Simulation summary

strontium platinum hydride (Sr<sub>2</sub>PtH<sub>4</sub>) in I4/mmm, No. 139 by DFT-PBEsol → elastic tensor component C<sub>13</sub> 26.93 GPa, elastic tensor component C<sub>33</sub> 89.51 GPa, elastic tensor component C<sub>44</sub> 21.88 GPa, Poisson's ratio from the Hill-averaged bulk and shear moduli 0.263, polycrystalline P-wave velocity 3.640 km s⁻¹, polycrystalline transverse sound velocity 2.065 km s⁻¹
B<sub>5</sub>N<sub>2</sub>P<sub>2</sub>As in I-4m2, No. 119 by GFN1-xTB (tight binding) → elastic tensor component C<sub>13</sub> 124.1 GPa, elastic tensor component C<sub>33</sub> 395.8 GPa, elastic tensor component C<sub>44</sub> 183.0 GPa, Poisson's ratio from the Hill-averaged bulk and shear moduli 0.192, H<sub>V</sub> (empirical estimate) 24.67 GPa, polycrystalline P-wave velocity 10.71 km s⁻¹
TaPt intermetallic in P4/mmm, No. 123 by DFT-r2SCAN → elastic tensor component C<sub>13</sub> 184.0 GPa, elastic tensor component C<sub>33</sub> 460.7 GPa, elastic tensor component C<sub>44</sub> 160.0 GPa, Poisson's ratio from the Hill-averaged bulk and shear moduli 0.297, polycrystalline P-wave velocity 4.745 km s⁻¹, polycrystalline transverse sound velocity 2.549 km s⁻¹
CsMg<sub>4</sub>PAs<sub>2</sub> in P4/mmm, No. 123 by DFT-PBEsol → elastic tensor component C<sub>13</sub> 10.92 GPa, elastic tensor component C<sub>33</sub> 41.39 GPa, elastic tensor component C<sub>44</sub> 12.45 GPa, Poisson's ratio from the Hill-averaged bulk and shear moduli 0.216, polycrystalline P-wave velocity 4.152 km s⁻¹, polycrystalline transverse sound velocity 2.498 km s⁻¹
Ag2CuIn in P4/mmm by DFT (LDA) → elastic tensor component C<sub>13</sub> 112.8 GPa, elastic tensor component C<sub>33</sub> 154.9 GPa, elastic tensor component C<sub>44</sub> 48.45 GPa, Poisson's ratio from the Hill-averaged bulk and shear moduli 0.387
InSiP in R3m, No. 160 by DFT-r2SCAN → elastic tensor component C<sub>13</sub> 35.79 GPa, elastic tensor component C<sub>33</sub> 167.8 GPa, elastic tensor component C<sub>44</sub> 35.73 GPa, Poisson's ratio from the Hill-averaged bulk and shear moduli 0.257, H<sub>V</sub> (empirical estimate) 6.491 GPa, polycrystalline P-wave velocity 5.691 km s⁻¹
B<sub>3</sub>Al<sub>2</sub>As<sub>4</sub>Sb in R3m, No. 160 by DFT-HSE06 → elastic tensor component C<sub>13</sub> 42.32 GPa, elastic tensor component C<sub>33</sub> 241.8 GPa, elastic tensor component C<sub>44</sub> 55.87 GPa, Poisson's ratio from the Hill-averaged bulk and shear moduli 0.217, H<sub>V</sub> (empirical estimate) 10.34 GPa, polycrystalline P-wave velocity 6.374 km s⁻¹
BaMn<sub>2</sub>NAs in I4mm, No. 107 by DFT-PBEsol → elastic tensor component C<sub>13</sub> 56.09 GPa, elastic tensor component C<sub>33</sub> 143.1 GPa, elastic tensor component C<sub>44</sub> 24.04 GPa, largest local magnetic moment (spin contribution) 1.284 μ_B, Poisson's ratio from the Hill-averaged bulk and shear moduli 0.315, polycrystalline P-wave velocity 4.730 km s⁻¹
CsKNa2Te2 in P4mm by DFT-PBEsol → elastic tensor component C<sub>13</sub> 13.47 GPa, elastic tensor component C<sub>33</sub> 24.15 GPa, elastic tensor component C<sub>44</sub> 6.38 GPa, Poisson's ratio from the Hill-averaged bulk and shear moduli 0.300, polycrystalline P-wave velocity 2.788 km s⁻¹, polycrystalline transverse sound velocity 1.491 km s⁻¹
Al<sub>4</sub>GaNAs<sub>4</sub> in I-4, No. 82 by DFT-PBEsol → elastic tensor component C<sub>13</sub> 68.10 GPa, elastic tensor component C<sub>33</sub> 127.6 GPa, elastic tensor component C<sub>44</sub> 62.93 GPa, Poisson's ratio from the Hill-averaged bulk and shear moduli 0.273, H<sub>V</sub> (empirical estimate) 7.086 GPa, polycrystalline P-wave velocity 5.994 km s⁻¹
Ti<sub>2</sub>VPt intermetallic in P4/mmm, No. 123 by DFT-HSE06 → elastic tensor component C<sub>13</sub> 136.7 GPa, elastic tensor component C<sub>33</sub> 286.0 GPa, elastic tensor component C<sub>44</sub> 83.56 GPa, Poisson's ratio from the Hill-averaged bulk and shear moduli 0.352, polycrystalline P-wave velocity 5.345 km s⁻¹, polycrystalline transverse sound velocity 2.557 km s⁻¹
HfZrIn intermetallic in I4mm, No. 107 by DFT-PBEsol → elastic tensor component C<sub>13</sub> 75.19 GPa, elastic tensor component C<sub>33</sub> 157.5 GPa, elastic tensor component C<sub>44</sub> 60.49 GPa, direction-averaged Drude plasma frequency 4.794 eV, intraband plasma frequency ω<sub>p</sub> (E ∥ ab) 5.128 eV, ħω_p,c 4.044 eV